## CrRuIr2 (P4/mmm)
r2SCAN meta-GGA results
formation energy: -0.17 eV/atom

## La2In3Al2 (C2/m)
r2SCAN meta-GGA results
La 5d electron count per atom (filled states): 2.2
centre of gravity of the occupied La 5d states with respect to the Fermi energy: -1.84 eV
La 4f electron count per atom (filled states): 0.1
centre of gravity of the occupied La 4f states with respect to the Fermi energy: -1.28 eV
In 5s electron count per atom (filled states): 1.1
centre of gravity of the occupied In 5s states with respect to the Fermi energy: -5.66 eV